DFT (r2SCAN) predicts that the NbVP(101) surface [No. 62] has a specific surface energy of 2.3 J/m^2.
DFT (r2SCAN) gives the (001) surface of Hf4RuCu [P4/mmm] a specific surface energy of 1.9 J/m^2.
DFT (r2SCAN) gives the NiRuS$_{4}$(100) surface [No. 14] a specific surface energy of 0.8 J/m^2.
DFT (r2SCAN) gives the Sr$_{4}$Al$_{6}$O$_{12}$Se(110) surface [No. 217] a specific surface energy of 1.3 J/m^2.
DFT (r2SCAN) predicts that the (111) surface of Y8RhPd8Bi7 [F-43m] has a specific surface energy of 1.2 J/m^2.
r²SCAN+rVV10 predicts that the (100) surface of Gd3Ga5O12 [Ia-3d] (remark: may be polar) has a specific surface energy of 2.1 J/m^2.
r²SCAN+rVV10 gives the La$_{3}$B$_{2}$N$_{4}$(121) surface [No. 71] a specific surface energy of 1.3 J/m^2.
DFT (r2SCAN) predicts that the La$_{2}$Rh$_{3}$Ga(10$\bar{1}$1) surface [No. 166] has a specific surface energy of 1.2 J/m^2.
DFT (r2SCAN) gives the Ti$_{11}$Se$_{4}$(20$\bar{1}$) surface [No. 12] a specific surface energy of 1.4 J/m^2.
DFT (r2SCAN) predicts that the Mn$_{5}$Ge$_{3}$(10$\bar{1}$2) surface [No. 193] has a specific surface energy of 1.1 J/m^2.
r²SCAN+rVV10 gives the Ti$_{4}$ON$_{4}$(001) surface [No. 87] a specific surface energy of 1.6 J/m^2.
r²SCAN+rVV10 predicts that the BiAlO$_{3}$(100) surface [No. 54] has a specific surface energy of 0.8 J/m^2.
r²SCAN+rVV10 gives the (110) surface of PaHfTc2 [Fm-3m] a specific surface energy of 2.1 J/m^2.
DFT (r2SCAN) gives the (201) surface of Ho2Au2In [P4/mbm] a specific surface energy of 1.1 J/m^2.
DFT (r2SCAN) predicts that the Y$_{4}$Rh$_{9}$Si$_{5}$(01$\bar{1}$8) surface [No. 166] has a specific surface energy of 1.9 J/m^2.
DFT (r2SCAN) predicts that the Co$_{3}$Al(111) surface [No. 225] has a specific surface energy of 2.5 J/m^2.